When the aqueous HO2⁻ etch step that breaks the Hf-O bond of the HfO2 model cluster Hf(OH)3-OHf(OH)3 but not the etchant's O-O bond (3 extra explicit H2O, [etchant] = 1 M, incoming ligand coordinates to the metal first) is calculated with ωB97M-V/SMD//B3LYP-D4 (remark: this method missed its lab check; the metal has fewer neighbors than in many solids, so may react far more easily than its film; the metal may hold too few waters; ωB97M-V's barriers on metals are below measured ones; forms with a further bridge, which can be much lower, were left out), the free energy of activation ΔG_act (25 °C, max. rise from reactants or any prior minimum) is 60.2 kJ/mol and the log10 of the Eyring rate constant per bond (s⁻¹) at 25 °C and 1 M etchant is 2.3. When the aqueous cleavage of the Si-C bond of Si(OH)3-CH2OH (a cluster model of a low-k film, as made or after a plasma) by HF2⁻ (microsolvated by 3 extra waters, 1 mol/L etchant, associative route) is calculated with PBE0-D3(BJ)/SMD//B3LYP-D4 (remark: this method missed its lab check; B3LYP-D4 and ωB97M-V disagree, so the saddle may be misplaced), the free energy of activation ΔG_act (25 °C, max. rise from reactants or any prior minimum) is 139.7 kJ/mol and the log10 of the Eyring rate constant per bond (s⁻¹) at 25 °C and 1 M etchant is -11.7. We ran PBE0-D3(BJ)/SMD//B3LYP-D4 on OH⁻-mediated Si–N bond breaking in the SiF3-N(SiH3)2 cluster model of silicon nitride in water (associative alternative to the lowest reaction path identified, at 1 M etchant with 3 more explicit waters) (remark: this method missed its lab check; rough, as a constrained structure stands in for a saddle; ωB97M-V's Si-N barriers are far below those from measured etch rates) and found that its free energy of activation ΔG_act (25 °C, max. rise from reactants or any prior minimum) is 77.9 kJ/mol. We ran PBE0-D3(BJ)/SMD//B3LYP-D4 on the aqueous cleavage of the Ge-S bond of Ge(OH)3-SGeH3 (a cluster model of sulfur-passivated germanium) by H3PO4 (3 further explicit waters, etchant at 1 mol/L, an alternative to the lowest path found, associative path) (remark: this method missed its lab check) and found that its free energy of activation ΔG_act (25 °C, max. rise from reactants or any prior minimum) is 73.7 kJ/mol. When the aqueous cleavage of the Sc-O bond of ScF2(H2O)-OSc(OH)2(H2O) (a cluster model of Sc2O3) by HF with H3O⁺ (3 further explicit waters, etchant at 1 mol/L, its parts already together, a path on which the metal first binds the new group) is calculated with ωB97M-V/C-PCM//B3LYP-D4 (remark: this method missed its lab check; the metal has fewer neighbors than in many solids, so may react far more easily than its film; the metal may hold too few waters; ωB97M-V's barriers on metals are below measured ones; forms with a further bridge, which can be much lower, were left out), the free energy of activation ΔG_act (25 °C, max. rise from reactants or any prior minimum) is 51.6 kJ/mol and the log₁₀(k_TST/s⁻¹) per bond (25 °C, [preassociated etchant] = 1 M) is 3.7. We ran ωB97M-V/SMD//B3LYP-D4 on Si-Si oxidation in SiH2(SiH3)-SiH3 (Si cluster model) by aqueous H2O2 + NH3 (3 further explicit waters, etchant at 1 mol/L, its parts already together, an alternative to the lowest path found, one-step oxidation) (remark: this method missed its lab check) and found that its free energy of activation ΔG_act (25 °C, max. rise from reactants or any prior minimum) is 87.5 kJ/mol. We ran r2SCAN-D4/SMD//B3LYP-D4 on the aqueous oxidation of the Si-Si bond of Si(OSiH3)(SiH3)2-SiH3 (a cluster model of silicon under its native oxide) by H2O2 (3 additional explicit water molecules, 1 M etchant, stepwise oxidation) (remark: this method missed its lab check) and found that its free energy of activation ΔG_act (25 °C, max. rise from reactants or any prior minimum) is 72.2 kJ/mol and its log10 of the Eyring rate constant per bond (s⁻¹) at 25 °C and 1 M etchant is 0.2. We ran PBE0-D3(BJ)/SMD//B3LYP-D4 on the aqueous oxidation of the Si-H bond of Si(OSiH3)3-H (a cluster model of silicon's native oxide) by H2O2 (3 additional explicit water molecules, 1 M etchant, stepwise oxidation) (remark: this method missed its lab check) and found that its free energy of activation ΔG_act (25 °C, max. rise from reactants or any prior minimum) is 105.2 kJ/mol and its log10 of the Eyring rate constant per bond (s⁻¹) at 25 °C and 1 M etchant is -5.6.